vdW-DF2 gives Ir4Co8NiPt (space group #5) (remark: doubtful: it includes the strain energy of another functional's geometry) a formation energy referenced to the Imm2 phases of Ir2Co4Pt and Ir2Co4Ni of -1.891 meV/atom.